DFT results

- TaZrS₄ [P2/m], neutral tantalum on the zirconium site, 24-atom supercell, referenced to the pure elements: PBE+D3(BJ) formation energy 1.56 eV
- Ge₅Si₉ [Cm], neutral silicon vacancy defect (site 5 of 9), 42-atom simulation cell, Si-rich chemical potentials: PET-OMat-S (machine-learned potential) formation energy 2.66 eV
- Al₄SbAs₃ [P4̄2m], neutral arsenic vacancy defect (site 1 of 2), (001) biaxial strain ε = +1.5%, 64-atom cell, relative to the pure elements: r2SCAN+D4 (remark: doubtful: it includes the strain energy of another functional's geometry) formation energy 4.55 eV
- In4Te3 [R-3m], neutral O interstitial, 28-atom cell, In-rich: MACE-MPA-0 (machine-learned potential) formation energy -2.10 eV
- GaAl₂PAs₂ [P3m1], neutral aluminum on the phosphorus site, 24-atom supercell, referenced to the pure elements: DFT-r2SCAN (remark: doubtful: it includes the strain energy of another functional's geometry) formation energy 3.90 eV
- HfTa₂Nb₂C₅ [Cm], neutral carbon vacancy defect (next to 3 Nb and 3 Ta), 30-atom supercell, referenced to the pure elements: r2SCAN+SOC (remark: doubtful: it includes the strain energy of another functional's geometry) formation energy 0.11 eV
- In₃GaSe₃S [P3m1], neutral sulfur on the selenium site (site 1 of 3), 32-atom supercell, referenced to the pure elements: PET-OMAD-S+D3(BJ) (machine-learned potential) formation energy -0.36 eV
- CdZn3S3Se [P3m1], neutral Se-on-S antisite (next to 3 Cd and 1 Zn), under +3% of biaxial strain in the (0001) plane (on the ordered crystal's own axes), 32-atom cell, from the pure elements: PET-MAD-S 1.6 (machine-learned potential) formation energy 0.33 eV
- beta-Si3N4 [P63/m], neutral Si vacancy, 28-atom cell, N-rich: DFT-r2SCAN (remark: doubtful) formation energy 8.91 eV
- 2H-MoS₂ [P6₃/mmc], neutral sulfur vacancy defect, 24-atom simulation cell, S-rich chemical potentials: PBE+D3(BJ) formation energy 3.31 eV
- InGaO₃ [R3̄], neutral indium on the gallium site, 40-atom supercell, referenced to the pure elements: PET-OMat-S+D3(BJ) (machine-learned potential) formation energy 0.90 eV
- Be4NiSi [F-43m], neutral Ni-on-Be antisite, 24-atom cell, from the pure elements: DFT-PBE (remark: doubtful: it includes the strain energy of another functional's geometry) formation energy -1.63 eV
- In2AlAs3 [I-4m2], neutral In vacancy, 30-atom cell, from the pure elements: DFT-PBEsol formation energy 3.36 eV
- 1T-NbS₂, neutral hydrogen interstitial defect, 27-atom supercell at +1% equibiaxial strain parallel to (0001), Nb-rich growth conditions: PET-OMAD-S (machine-learned potential) (remark: doubtful: it includes the strain energy of another functional's geometry) formation energy -0.07 eV
- chalcopyrite CuAlSe2 [I-42d], neutral Al interstitial, 32-atom cell, from the pure elements: SevenNet-l3i5 (machine-learned potential) formation energy 2.24 eV
- W3Ge2Si4 [I4/mmm], neutral Si vacancy (next to 4 Ge, 1 Si and 5 W), 36-atom cell, from the pure elements: DFT-PBEsol (remark: doubtful: it includes the strain energy of another functional's geometry) formation energy 2.07 eV